1. sigma-5 (310)[001] symmetric tilt grain boundary in fcc Ir with Mn impurity, substituting for Ir 2.9 Å from the boundary plane, one solute atom per 0.94 nm²: r2SCAN meta-GGA (remark: this method missed its lab check) solute segregation energy, referenced to a substitutional site in bulk Ir (negative values favour segregation) 0.00 eV